DFT results

gallium mononitride in P6<sub>3</sub>mc, no. 186, ordered alloy formed by replacing 1 out of every 2 Ga atoms with In, wurtzite structure, neutral GaInN2 cell of symmetry P3m1, In fills whole (0001) planes, in tension along [0001], other stresses relaxed by r2SCAN => ε<sub>trans</sub> (⊥ load, ⊥ [2-1-10]) at ε<sub>axial</sub> = +15% -2.0 %, ε<sub>trans</sub> (⊥ load, ⊥ [2-1-10]) at ε<sub>axial</sub> = +16.2% -1.9 %, ε<sub>trans</sub> (⊥ load, ⊥ [2-1-10]) at ε<sub>axial</sub> = +17.5% -1.8 %
polar Pca2₁ HfO<sub>2</sub> with cation-site fractions of 6.25% Gd and 6.25% Ta, stress-free, one quasi-random Hf28Gd2Ta2O64 cell by HSE06 (remark: not checked against measurements) => arithmetic mean of the Voigt and Reuss bulk moduli 212 GPa, VRH shear modulus 113 GPa
CH<sub>3</sub>CH(CH<sub>3</sub>)NC(CH<sub>3</sub>)NC(CH<sub>2</sub>)CH<sub>2</sub>* + O* → CH<sub>3</sub>C(CH<sub>3</sub>)NC(CH<sub>3</sub>)NC(CH<sub>2</sub>)CH<sub>2</sub>* + OH* step on the (111) surface of Cu by harmonic transition-state theory on rev-vdW-DF2 (remark: this method missed its lab check on barriers) => log₁₀(k<sub>1</sub>/s⁻¹), forward step, per site with θ = 1 for each adsorbed reactant, T = 200 °C 4.1, log₁₀(k<sub>1</sub>/s⁻¹), forward step, per site with θ = 1 for each adsorbed reactant, T = 300 °C 5.7, log₁₀(k<sub>1</sub>/s⁻¹), forward step, per site with θ = 1 for each adsorbed reactant, T = 400 °C 6.8, log10(k<sub>rev</sub>/s⁻¹) at 300 °C, per site at unit coverages 4.7
single O<sub>2</sub> molecule in an interstitial position in amorphous 2:1 In-Ga oxide, charge 0, as a triplet O2 molecule, with O bonded to no metal, and O bonded to no metal by r2SCAN (remark: a learned potential made the glass) => O–O bond distance 1.209 Å, highest harmonic wavenumber of the defect with the host atoms frozen 1536 cm-1, average Bader effective charge of the O in question -0.07 e
gas-phase dissociation MoO2(acac) → MoO(acac) + O, acac: acetylacetonato by PBE0-D3(BJ)//ωB97X-D3(BJ) (remark: not checked against measurements; a ground state's spin is unsure) => BDE at 0 K 6.33 eV
acid hydrolysis of the Ga–As bond in the GaAs cluster model Ga(OH)<sub>2</sub>(H<sub>2</sub>O)-AsH<sub>2</sub> by aqueous H<sub>3</sub>O⁺, 3 further explicit waters, etchant at 1 mol/L, hydrolysis by B3LYP-D4/C-PCM (remark: this method missed its lab check; the metal has fewer neighbors than in many solids, so may react far more easily than its film; the metal may hold too few waters; ωB97M-V's barriers on metals are below measured ones) => Gibbs free energy increase at 25 °C between the two points that define the ωB97M-V barrier 67.7 kJ/mol
initially bare Ge(100), with buckled dimers (p(2×2)), after adsorbing 0.8 O per nm², 1.28 nm² cell by r2SCAN+rVV10 (remark: a rebuilt layer, which a real surface needn't reach; from a provisional projection) => average O–Ge ICOHP of added O bonded to 2 Ge -7.20 eV, ICOBI_avg (O–Ge) for added O with 2 O–Ge bonds 0.87
ferroelectric Pca2_1 Hf<sub>0.5</sub>Zr<sub>0.5</sub>O<sub>2</sub>(001) film sandwiched between V(110) electrodes under short-circuit conditions, 8 cation planes thick, ordered alloy, bcc V strained to fit the film, abrupt single-domain model, polarization counted from cubic fluorite by r2SCAN+rVV10 (remark: not checked against measurements) => E<sub>z</sub> in the film (+z along the out-of-plane polarization) -3.0 MV/cm
amorphous Ga-Zn-O with Ga:Zn = 1:2, Ga atom (bonded to 5 O; 3.88 Å from the defect) at interstitial H (charge -1; as H on metal; nearest metals Zn at 1.7 Å, Zn at 1.7 Å, Zn at 2.6 Å, Ga at 2.6 Å and Zn at 3.4 Å) by HSE06 on r2SCAN geometries (remark: such values missed their lab check; a learned potential made the glass; usually not the lowest form at this charge) => quadrupole interaction constant C_Q of the ⁷¹Ga nucleus 8.0 MHz
clean (-111)-oriented slab of monoclinic ZrO<sub>2</sub>, ligand transfer O* + SF4 → O-SF3* + F*, which hands F to a top Zr atom (originally bonded to 6 O), 1.33 nm² cell by RPBE//r2SCAN+rVV10 (remark: not checked against measurements) => pre-reaction adsorption energy, negative for a bound state 0.12 eV, reaction energy from the separated reactants to the product -0.80 eV, reaction energy relative to the separated reactants, at the most favorable site found -0.82 eV
one tungsten atom incorporated on the nickel sublattice of NiSi at 5.0 Å below the Ni/Si-terminated (010) face, axes b < a < c by r2SCAN+rVV10 on rescaled rev-vdW-DF2 geometries (remark: the same calculation in rev-vdW-DF2 missed its lab check on pure metals) => W_Ni defect formation energy (μ_W from solid W, μ_Ni from ferromagnetic bulk Ni) 2.33 eV
Si(CH<sub>3</sub>)<sub>3</sub>(OC(CH<sub>3</sub>)(CHC(CH<sub>3</sub>)(O)))/Co(0001) adsorption system by r2SCAN+rVV10//rev-vdW-DF2 (remark: the same calculation in rev-vdW-DF2 missed its lab check on binding energies) => ΔG<sub>ads</sub> (harmonic approximation, 200 °C, 10 Pa) -0.68 eV, ΔG<sub>ads</sub> (harmonic approximation, 300 °C, 10 Pa) -0.33 eV, ΔG<sub>ads</sub> (harmonic approximation, 400 °C, 10 Pa) 0.01 eV
amorphous Al<sub>2</sub>O<sub>3</sub> with 7.2 OH/nm², inhibitor layer of iodoethane (bound by EtI + H* → C2H5* + HI), 1.11 nm² cell, 0.9 molecules per nm² by r2SCAN+rVV10 (remark: one patch of a glass that a learned potential made; the slab has a lower form) => average C-O bond length to the surface 1.44 Å, mean charge of a molecule's largest adsorbed fragment from Bader analysis 0.60 e, supercell dipole moment change from the uninhibited surface, positive when the positive end points to the vacuum 0.06 e Å
decomposition of chemisorbed or physisorbed Hf(NH)Br<sub>2</sub> to surface-bound HfNBr<sub>2</sub> and H on Hf/N-terminated HfN(100) by optB88-vdW//rev-vdW-DF2 (remark: this method puts whole depositions too far uphill; the program warned about an electronic state) => energy of reaction with all species adsorbed separately -0.08 eV
low-density amorphous InGaZnO<sub>4</sub> (5.53 g/cm³), O atom (bonded to 3 In and 1 Zn; 3.16 Å from the defect) at an O vacancy holding two H (charge 0; as two H on metals; the missing O was bonded to 3 In and 1 Ga; nearest metals Ga at 1.9 Å, In at 2.3 Å, In at 2.4 Å, In at 2.8 Å and In at 3.6 Å) by HSE06 on r2SCAN geometries (remark: such values missed their lab check; a learned potential made the glass; includes a lasting rearrangement of the glass) => NQCC C_Q for ¹⁷O -1.85 MHz
Si (Fd-3m) with Bi on 1.85% of the Si sites (9.2×10²⁰ cm⁻³), periodic array of neutral dopants, at the undoped r2SCAN lattice, no spin-orbit coupling by TASK on r2SCAN geometries (remark: not checked against measurements) => dopant-induced shift of the lowest CBM sublevel -0.112 eV, CB-edge spectral weight in the lowest split level 90 %, shift of the second-lowest split CBM level upon doping 0.421 eV, spectral weight carried by the second-lowest level arising from the conduction-band-edge splitting 8 %
aqueous-phase scission of the Si-O linkage by HCl in the Si(CH<sub>3</sub>)(OH)<sub>2</sub>-OSiH<sub>3</sub> cluster representing a low-κ SiCOH dielectric, 3 further explicit waters, etchant at 1 mol/L, its parts already together, an alternative to the lowest path found, direct path with no adduct by r2SCAN-D4/SMD//B3LYP-D4 (remark: this method missed its lab check) => activation free energy at 25 °C (largest rise from the reactants or any earlier minimum) 93.9 kJ/mol
AlN(10-10)-supported Au_2 cluster (bare support), unreacted with the surface by PBEsol (remark: the same calculation in r2SCAN+rVV10 missed its lab check) => energy of the heaped or upright form less the flat-lying form 0.96 eV
silicon(IV) oxide in P3<sub>1</sub>21, no. 152, α-quartz structure, in tension along [10-11], other stresses relaxed by RPBE (remark: the indices depend on the axes' setting, which may be turned 180° about c from the usual one) => true stress σ at a tensile strain of 1% 0.85 GPa, true stress σ at a tensile strain of 2.5% 2.28 GPa, true stress σ at a tensile strain of 3.8% 4.00 GPa, true stress σ at a tensile strain of 5% 5.92 GPa, true stress σ at a tensile strain of 7.5% 10.2 GPa, true stress σ at a tensile strain of 10% 14.9 GPa
2×1-reconstructed Si(001), otherwise H-terminated, reaction SiH3* + H* → SiH2* + H2(g) (elimination from an adsorbed fragment; the group's H leaves with the other site's H) at the two atoms of one dimer (Si-SiH3 and Si-H), 2.36 nm² cell by ωB97M-V//r2SCAN+rVV10 (remark: not checked against measurements) => forward activation energy 3.19 eV, overall energy barrier including desorption (largest rise from any state to a later one) 3.19 eV
O vacancy with 2 added H atoms near the amorphous HfO<sub>2</sub>/amorphous InGaZn<sub>4</sub>O<sub>7</sub> interface, 5.4 Å into the amorphous HfO2 from interface 1 by HSE06 (remark: one site in one model; one charge is only metastable; the passivant doesn't stay bonded at the defect; the defect moves or rebonds away from this site; this method missed its lab check) => thermodynamic transition level ε(+4/+2) relative to the valence band maximum of amorphous InGaZn<sub>4</sub>O<sub>7</sub> 3.04 eV
AlF<sub>3</sub> (amorphous), reaction Al* + F* + Hhfac(g) → Al(hfac)* + HF(g) at a top Al atom (originally bonded to 5 F), 1.39 nm² cell by ωB97M-V//r2SCAN+rVV10 (remark: not checked against measurements; one site of one small amorphous model) => energy of reaction for ligand uptake -0.45 eV
tungstia in P2<sub>1</sub>/c, no. 14, molybdenum at the tungsten position by r2SCAN (remark: this charge state isn't settled) => distance between Mo and its nearest neighbor O in the +2 charge state 1.75 Å, Δr(Mo) from the lattice site, q = +2 0.42 Å, distance between Mo and its nearest neighbor O in the -2 charge state 1.73 Å, Δr(Mo) from the lattice site, q = -2 0.08 Å
gas-phase EI fragmentation pathway Ru(CO)<sub>4</sub>(PF<sub>3</sub>) + e⁻ → [Ru(CO)<sub>4</sub>]⁺ + PF<sub>3</sub> + 2e⁻ by PBE0-D3(BJ)//ωB97X-D3(BJ) (remark: not checked against measurements) => minimum energy thermochemically required for the reaction at 0 K 8.98 eV
short-circuited SrMoO<sub>3</sub>(001)/wurtzite AlN(0001)/SrMoO<sub>3</sub>(001) capacitor with SrO-terminated electrodes, 8 cation planes thick, cubic perovskite SrMoO3 strained to fit the film, single domain by PBEsol on r2SCAN+rVV10 geometries (remark: the same calculation in HSE06 missed its lab check; an electrode reconstructed; an interface reacted; sensitive to spin) => n-type SBH (polarization away from the interface) 3.51 eV, n-type SBH (polarization into the interface) 0.30 eV, hole Schottky barrier height with polarization pointing away from the interface 0.59 eV, E<sub>F</sub> − E<sub>V</sub> at the interface that the polarisation points towards 3.79 eV
SiI3OC(CH3)(CHC(CH3)(O)) adsorbed on Si-terminated IrSi(011) (axes b < a < c) by detailed balance with unit sticking on rev-vdW-DF2 (remark: this method missed its lab check on binding energies; a lower, chelated state may have been missed) => log10 of the rate constant for desorption in s⁻¹ at 200 °C -6.6, log10 of the rate constant for desorption in s⁻¹ at 300 °C -2.0, log10 of the rate constant for desorption in s⁻¹ at 400 °C 1.2
titanium(IV) carbide in Fm-3m, no. 225, randomly distributed substitutional Cl on C sites, 5.8 per 100 lattice sites, or 12% of the C sites by r2SCAN on PBEsol geometries => g(E<sub>F</sub>), electronic density of states per atom at the Fermi level 0.24 states/(eV atom)
amorphous In-Ga-O with In:Ga = 3:1, O atom (of a hydroxyl; neighbours In at 2.18 Å (which has 6 O), In at 2.21 Å (5 O), In at 2.24 Å (6 O); H at 0.988 Å; 0.99 Å from the defect) at interstitial H (charge +1; as a hydroxyl; nearest metals In at 2.5 Å, In at 2.6 Å, In at 2.8 Å, In at 2.9 Å and In at 2.9 Å), 1 eV broadening, energy scale calibrated to ZnO's measured peak by r2SCAN with half a core hole (remark: such values missed their lab check; a learned potential made the glass) => photon energy at which the O K-edge absorption cross section first reaches 0.25 Mb 533.46 eV, spectral centroid E<sub>c</sub> of the oxygen K-edge absorption in the range 528 to 548 eV 540.01 eV, energy of the 1st of 2 peaks in the oxygen K-edge X-ray absorption spectrum 535.4 eV, absorption peak position E<sub>peak</sub> at the O K edge (peak 2 of 2) 540.4 eV
reaction AlH2(Cp)* → AlH(Cp)* + H* on Al/Co-terminated CoAl(110) by optB88-vdW//rev-vdW-DF2 (remark: the same calculation in rev-vdW-DF2 missed its lab check) => energy barrier for the surface reaction from the adsorbed initial state 0.05 eV, transition-state level on the energy profile, with the gas-phase reactant as zero -3.52 eV
Si(001)-(2×1):H with a single P atom directly beneath the reaction site, reaction H* + H* → H2(g) (recombinative desorption) at neighbouring atoms of two dimers in one row (Si-H and Si-H), 2.36 nm² cell by transition-state theory on HSE06-D3(BJ)//r2SCAN+rVV10 (remark: r2SCAN+rVV10 missed its lab check on barriers; its electronic state is in doubt) => log10 k (k in s⁻¹) at 400 °C 0.9, log10 k (k in s⁻¹) at 600 °C 3.8, log10 k (k in s⁻¹) at 800 °C 5.6, log10 k (k in s⁻¹) at 1000 °C 6.9
Mo (110), bare, reaction [CH3S]* + Mo(CO)6 → [CH3S]Mo(CO)5* + CO at a full inhibitor layer of methanethiol (bound by MeSH → CH3S* + ½ H2; 7.8 per nm²), 1.54 nm² cell, gas at 10 Pa by transition-state theory on optB88-vdW//r2SCAN+rVV10 (remark: not checked against measurements; a product has no bond to the surface, and might desorb; from a constrained structure, not a true saddle; with estimated vibrations) => common logarithm of the rate coefficient for the reverse process (per second) at 250 °C 3.3
gas-phase dissociative ionization e⁻ + PMe2(OtBu) → PMe2⁺ + OtBu + 2 e⁻ by ωB97M-V//ωB97X-D3(BJ) (remark: not checked against measurements) => minimum energy thermochemically required for the reaction at 0 K 11.47 eV